{"formula": "InAu6Sr2", "sg": "Fm-3m, #225", "case": "at 1.5 GPa", "xc": "PBEsol", "DOS near E_F (about ±0.2 eV) [states/eV per atom]": 0.252}